DFT results

We ran PBE0-D3(BJ)/SMD//B3LYP-D4 on solution-phase Si–Br scission by HF (halogen-etched silicon model cluster Si(SiH3)3–Br, water as solvent) (associative attack at 1 molar etchant, with 3 more water molecules included explicitly) (remark: this method missed its lab check; no saddle was found, so a constrained structure stands in for it) and found that its free energy of the second transition state (Si–Br bond breaking) relative to the isolated reactants at 25 °C is 48.0 kJ mol⁻¹. When aqueous Ga-As scission with OH⁻ as the etching species (GaCl2(H2O)-AsH2 cluster for GaAs) (3 more waters included explicitly, 1 mol dm⁻³ etchant, proceeds by hydrolysis) is calculated with ωB97M-V/SMD//B3LYP-D4 (remark: this method missed its lab check; in ωB97M-V/SMD it lies below a neighboring minimum, so is no barrier from that side; includes the metal's uptake of water; the metal may hold too few waters), the relative free energy of the second transition structure (H transfer) at 25 °C, with the sum of the isolated reactants set to zero is 21.0 kJ mol⁻¹. We ran ωB97M-V/C-PCM//B3LYP-D4 on the aqueous oxidation of the Si-Sb bond of SiH2(OH)-SbH2 (a cluster model of antimony-doped silicon) by peracetic acid (3 additional explicit water molecules, 1 M etchant, stepwise oxidation) (remark: this method missed its lab check; in ωB97M-V/SMD it lies below a neighboring minimum, so is no barrier from that side) and found that its relative free energy of the second transition structure (H transfer) at 25 °C, with the sum of the isolated reactants set to zero is -203.8 kJ mol⁻¹. We ran LC-ωPBE-D3(BJ)/SMD//B3LYP-D4 on the SiH2(OH)–OSiH3 + HF2⁻ reaction in water (Si–O cleavage, cluster model of HSQ) (associative attack at 1 molar etchant, with 3 more water molecules included explicitly) (remark: this method missed its lab check; no saddle was found, so a constrained structure stands in for it) and found that its ΔG(separated reactants → TS2) for Si–O bond cleavage with transfer of hydrogen at 25 °C is 45.7 kJ mol⁻¹. We ran PBE0-D3(BJ)/SMD//B3LYP-D4 on the aqueous cleavage of the Si-O bond of Si(OH)3-OB(OH)3⁻ (a cluster model of borosilicate glass) by HF with H3O⁺ (3 additional explicit water molecules, 1 M preassociated etchant, associative pathway) (remark: this method missed its lab check; in ωB97M-V/SMD it lies below a neighboring minimum, so is no barrier from that side) and found that its relative free energy of the second transition structure (H transfer) at 25 °C, with the sum of the isolated reactants set to zero is -4.7 kJ mol⁻¹ and its Gibbs free energy of the fourth transition state (H transfer) relative to the separated reactants at 25 °C is -6.5 kJ mol⁻¹. When the aqueous cleavage of the Si-O bond of Si(OH)3-OAs(OH)2 (a cluster model of arsenic-doped oxide) by water (in neat water with 3 additional explicit waters, associative route) is calculated with r2SCAN-D4/SMD//B3LYP-D4 (remark: this method missed its lab check; in ωB97M-V/SMD it lies below a neighboring minimum, so is no barrier from that side), the relative free energy of the second transition structure (H transfer) at 25 °C, with the sum of the isolated reactants set to zero is 60.0 kJ mol⁻¹. When the aqueous cleavage of the B-O bond of B(OH)2-OSi(OH)3 (a cluster model of borosilicate glass) by acetic acid (3 further explicit waters, etchant at 1 mol/L, associative path) is calculated with ωB97M-V/SMD//B3LYP-D4 (remark: this method missed its lab check; in ωB97M-V/SMD it lies below a neighboring minimum, so is no barrier from that side), the relative free energy of the second transition structure (H transfer) at 25 °C, with the sum of the isolated reactants set to zero is 52.9 kJ mol⁻¹. We ran ωB97M-V/SMD//B3LYP-D4 on the aqueous cleavage of the Si-O bond of SiH3-OH by H3PO4 (3 further explicit waters, etchant at 1 mol/L, associative path) (remark: this method missed its lab check; no saddle was found, so a constrained structure stands in for it) and found that its free energy of the second transition state (Si–O bond breaking) relative to the isolated reactants at 25 °C is 32.3 kJ mol⁻¹. We ran ωB97M-V/SMD//B3LYP-D4 on the aqueous oxidation of the Si-Si bond of SiF-Si at a corner of a ten-atom cage cut from silicon and capped with H, as on a (111) face (a cluster model of silicon) by HO2⁻ (3 additional explicit water molecules, 1 M etchant, stepwise oxidation) (remark: this method missed its lab check; no saddle was found, so a constrained structure stands in for it) and found that its ΔG‡ of TS2 (Si–Si scission, 25 °C) measured from the separated reactants is 10.8 kJ mol⁻¹. When the cleavage of the Si–H bond in the silicon cluster model SiH(SiH3)2–H by NH3 in aqueous solution (3 additional explicit water molecules, 1 M etchant, direct pathway without adduct formation) is calculated with PBE0-D3(BJ)/SMD//B3LYP-D4 (remark: this method missed its lab check; in ωB97M-V/SMD it lies below a neighboring minimum, so is no barrier from that side), the relative free energy of the second transition structure (H transfer) at 25 °C, with the sum of the isolated reactants set to zero is 139.7 kJ mol⁻¹. When the cleavage of the Si–N bond of Si(OH)2-NH in cyclic Si(OH)2NH(SiH2NH), a cluster model for silicon nitride, by aqueous OH⁻ (associative attack at 1 molar etchant, with 3 more water molecules included explicitly) is calculated with ωB97M-V/C-PCM//B3LYP-D4 (remark: this method missed its lab check; in ωB97M-V/SMD it lies below a neighboring minimum, so is no barrier from that side), the ΔG_TS2 (Si-N breaking + 2 H transfers, T = 25 °C, relative to the free reactants) is -8.3 kJ mol⁻¹. We ran ωB97M-V/SMD//B3LYP-D4 on the aqueous cleavage of the Si-N bond of Si(NH2)(OH)2-NHSiH3 (a cluster model of silicon nitride) by acid hydrolysis with H3O⁺ (3 further explicit waters, etchant at 1 mol/L, associative path) (remark: this method missed its lab check; in ωB97M-V/SMD it lies below a neighboring minimum, so is no barrier from that side) and found that its relative free energy of the second transition structure (H transfer) at 25 °C, with the sum of the isolated reactants set to zero is -4.1 kJ mol⁻¹. We ran ωB97M-V/SMD//B3LYP-D4 on Si–N bond rupture upon H2SO4 attack on the silicon nitride model compound Si(NH2)3-NHSiH3 in aqueous media (3 additional explicit water molecules, 1 M preassociated etchant, associative pathway) (remark: this method missed its lab check; in ωB97M-V/SMD it lies below a neighboring minimum, so is no barrier from that side) and found that its relative free energy of the second transition structure (H transfer) at 25 °C, with the sum of the isolated reactants set to zero is -50.1 kJ mol⁻¹, its Gibbs energy change from the isolated reactants to the fifth transition state (H transfer) at 25 °C is -80.0 kJ mol⁻¹ and its Gibbs energy of the sixth transition state relative to the separated reactants (H transfer, 25 °C) is -76.1 kJ/mol. We ran ωB97M-V/SMD//B3LYP-D4 on the aqueous cleavage of the Si-Si bond of SiH(OSiH3)(SiH3)-SiH3 (a cluster model of silicon's native oxide) by water (3 further explicit waters, in pure water, associative path) (remark: this method missed its lab check; in ωB97M-V/SMD it lies below a neighboring minimum, so is no barrier from that side) and found that its relative free energy of the second transition structure (H transfer) at 25 °C, with the sum of the isolated reactants set to zero is 85.6 kJ mol⁻¹. We ran r2SCAN-D4/SMD//B3LYP-D4 on H3PO4 attack with Si–N bond breaking at the Si(NH2)2-NH site of a Si(NH2)2NH(SiH2NH) ring cluster representing silicon nitride in aqueous medium (associative attack at 1 molar etchant, with 3 more water molecules included explicitly) (remark: this method missed its lab check; in ωB97M-V/SMD it lies below a neighboring minimum, so is no barrier from that side) and found that its Gibbs free energy of TS2 (2 H transfers) relative to the separated reactants at 25 °C is -54.9 kJ mol⁻¹. When the aqueous cleavage of the Si-N bond of Si(OH)2-NH in the ring Si(OH)2NH(SiH2NH)2 (a cluster model of silicon nitride) by water (helped by H3PO4) (3 further explicit waters, etchant at 1 mol/L, associative path) is calculated with PBE0-D3(BJ)/SMD//B3LYP-D4 (remark: this method missed its lab check; in ωB97M-V/SMD it lies below a neighboring minimum, so is no barrier from that side), the relative free energy of the second transition structure (H transfer) at 25 °C, with the sum of the isolated reactants set to zero is 13.4 kJ mol⁻¹. We ran ωB97M-V/SMD//B3LYP-D4 on ethylenediamine-assisted hydrolysis of the Si–Ge bond in SiH2(GeH3)-GeH3 (SiGe cluster model) in aqueous solution (associative attack at 1 molar etchant, with 3 more water molecules included explicitly) (remark: this method missed its lab check; no saddle was found, so a constrained structure stands in for it) and found that its free energy of the second transition state (Si–Ge bond breaking) relative to the isolated reactants at 25 °C is 53.4 kJ mol⁻¹. When the H2SO4-aided reaction of Si(NH2)3-NHSiH3 (SiN cluster model) with liquid water to break the Si-N bond (3 additional explicit water molecules, 1 M preassociated etchant, associative pathway) is calculated with LC-ωPBE-D3(BJ)/SMD//B3LYP-D4 (remark: this method missed its lab check; in ωB97M-V/SMD it lies below a neighboring minimum, so is no barrier from that side), the relative free energy of the second transition structure (H transfer) at 25 °C, with the sum of the isolated reactants set to zero is -75.2 kJ mol⁻¹ and the Gibbs energy change from the isolated reactants to the fifth transition state (H transfer) at 25 °C is -120.2 kJ mol⁻¹. When hydrolytic cleavage of the germanium–oxygen bond of the GeO2 model compound GeCl(OH)2-OGeH3 by H2O in an aqueous medium (in neat water with 3 additional explicit waters, associative route) is calculated with PBE0-D3(BJ)/SMD//B3LYP-D4 (remark: this method missed its lab check; in ωB97M-V/SMD it lies below a neighboring minimum, so is no barrier from that side), the relative free energy of the second transition structure (H transfer) at 25 °C, with the sum of the isolated reactants set to zero is 16.6 kJ mol⁻¹ and the TS3 free energy referenced to the free reactants (H transfer, 25 °C) is 8.3 kJ mol⁻¹. When the aqueous cleavage of the Ge-O bond of Ge(GeH3)3-OGeH3 (a cluster model of germanium's native oxide) by OH⁻ (associative attack at 1 molar etchant, with 3 more water molecules included explicitly) is calculated with PBE0-D3(BJ)/SMD//B3LYP-D4 (remark: this method missed its lab check; no saddle was found, so a constrained structure stands in for it), the free energy of the second transition state (Ge–O bond breaking) relative to the isolated reactants at 25 °C is 37.9 kJ mol⁻¹. When the aqueous cleavage of the Si-Ge bond of SiH(OH)2-GeH3 (a cluster model of SiGe) by F⁻ (3 further explicit waters, etchant at 1 mol/L, associative path) is calculated with ωB97M-V/SMD//B3LYP-D4 (remark: this method missed its lab check; in ωB97M-V/SMD it lies below a neighboring minimum, so is no barrier from that side), the free energy of the second transition state (Si–Ge bond breaking) relative to the isolated reactants at 25 °C is 25.0 kJ mol⁻¹. We ran PBE0-D3(BJ)/SMD//B3LYP-D4 on the aqueous cleavage of the Ge-H bond of GeH(GeH3)2-H (a cluster model of germanium) by OH⁻ (2 further explicit waters, etchant at 1 mol/L, associative path) (remark: this method missed its lab check; no saddle was found, so a constrained structure stands in for it) and found that its free energy of the second transition state (Ge–H bond breaking) relative to the isolated reactants at 25 °C is 113.7 kJ mol⁻¹. When Si–Si scission by aqueous N(CH3)4⁺/OH⁻ in SiH2(SiH3)-SiH3 (Si cluster model) (3 additional explicit water molecules, 1 M preassociated etchant, associative pathway) is calculated with LC-ωPBE-D3(BJ)/SMD//B3LYP-D4 (remark: this method missed its lab check; no saddle was found, so a constrained structure stands in for it), the ΔG‡ of TS2 (Si–Si scission, 25 °C) measured from the separated reactants is 69.4 kJ mol⁻¹. We ran r2SCAN-D4/SMD//B3LYP-D4 on the aqueous Hf(OH)2F-OHf(OH)3 + H3PO4 reaction (Hf–O cleavage, HfO2 cluster model) (plus 3 explicit H2O, etchant conc. 1 M, route beginning with attachment of the incoming group to the metal) (remark: this method missed its lab check; in ωB97M-V/SMD it lies below a neighboring minimum, so is no barrier from that side; includes the metal's uptake of water; the metal may hold too few waters; forms with a further bridge, which can be much lower, were left out) and found that its relative free energy of the second transition structure (H transfer) at 25 °C, with the sum of the isolated reactants set to zero is -93.6 kJ mol⁻¹.